First-principles data

formula; symmetry; theory; result
CoGaO3; R-3; r²SCAN+U shifted to the HSE06 gap; "direct absorption onset at α = 1 μm⁻¹ 4.24 eV; calculated absorption onset relative to the band gap 0.12 eV; direct absorption onset at α = 10 μm⁻¹ 4.43 eV; linear absorption coefficient (direct transitions, 589 nm) 0.00 per μm; ideal solar cell efficiency η (thickness L = 0.5 μm, direct absorption) 0.0 %"
SrTe3; P4/mmm; hybrid DFT (HSE06); calculated E_g^SOC 0.00 eV
BOS; #6; r²SCAN+rVV10; elastic stiffness C46 2.7 GPa
Tl₂PuGeSe₄; #10; r²SCAN+rVV10; total magnetic moment per atom 0.0 μB/atom